Calculated properties

PBEsol gives NbCo2B (P21/c) a total magnetic moment per atom of 0.00 μ_B/atom.
r2SCAN, harmonic gives Ir₃Ge₇ (#229) a highest frequency in the r²SCAN phonon dispersion of 282 cm^-1, a lowest phonon frequency at cell-doubling wave vectors from r2SCAN (negative values denote imaginary modes) of 67 cm^-1, a ratio of upper to lower edge energy of the lowest-energy phonon gap with the r2SCAN meta-GGA (taken as 1 if gapless) of 1, a single-axis r.m.s. atomic displacement √⟨u²⟩ of Ge at T = 0 K (r2SCAN meta-GGA) of 0.0383 Å, a germanium phonon band centre ωav (r2SCAN) of 180 cm^-1 and an average force constant of the Ge atoms from the r2SCAN meta-GGA of 151 N/m.
HSE06 with spin-orbit coupling where it matters, averaged at 300 K, over all directions predicts that SrZn₂As₂ (#164) has an average hole effective mass (HSE06) of 0.32 m₀.
HSE06 gives CdVO3Cl (Pnma) a cell volume per atom of 16.8 A^3/atom.
r²SCAN predicts that Rb₃Nb(O₂)₄ (#121) has a modulus of rigidity of 16 GPa and a tensile modulus of 41 GPa.
Meep, on r2SCAN+rVV10 gives HgZnSn2Sb4 (I-4) an ER of the wire-grid polarizer (WGP) at 193 nm of 9.8 dB and a wire-grid polarizer transmittance at 193 nm of 27 %.
r²SCAN predicts that Tm₃MgIr₄ (#166) has a theoretical density of 15.07 g/cm^3, an E_hull (compound itself excluded from the hull) of 36 meV atom⁻¹ and an electronic density of states at the Fermi level N(EF) of 0.35 per eV per atom.
r²SCAN predicts that the (11-2) surface of LiMgAg4 (C2/m) has an electron work function of 4.01 eV.
MPB, on r2SCAN with the gap of HSE06 predicts that K₂Ti(AsO₄)₂ (#147) has a shortest wavelength with anomalous dispersion in a waveguide of 817 nm.
r²SCAN predicts that PdTe5 (P-3m1) has a ratio of the second-largest to the largest principal plasma energy of 1, a solar absorptance αs (flat surface) of 21 %, a daylight transmittance at a film thickness of 10 nm of 19 %, a localized surface plasmon resonance quality factor −ε1/ε2 at 633 nm of 1.25, a reflectivity R(λ = 633 nm) of 80 % and a polarization contrast in reflectance at 633 nm of 1 points.
r2SCAN, for the best-conducting or the mean polarisation gives Ti₂CN (#166) (remark: above a zero of ε1 at 1.73 eV that is too damped to count) a lowest plasmon resonance energy (max-conductivity or avg. polarization) of 12.29 eV.
r2SCANh, of the electrons alone, at long wavelengths gives BaAg₂SnS₄ (#23) a n_max − n_min of 0.197 and an index of refraction of 2.363.
r²SCAN gives a (102) slab of SrAg₆Sn₂ (#123) a surface energy of 0.73 J/m2.
Meep, on r2SCAN predicts that MoIr₇ (#225) has a dense L/S contrast of the mask of 92.0 % and a mask-induced best-focus difference between two pitches of 14.4 nm.
r²SCAN gives a (001) slab of Ba₂CuO₂I (#11) an IP of 3.94 eV.
PBEsol with the coupling to phonons gives ScZrTcRu (#216) an electronic specific heat coefficient γ of 20.76 mJ/(mol K²).